- (11$\bar{2}$0) trigonal InAlNSb surface (P3m1, no. 156), 9.7 Å film: DFT-PBEsol surface energy 0.21 J/m2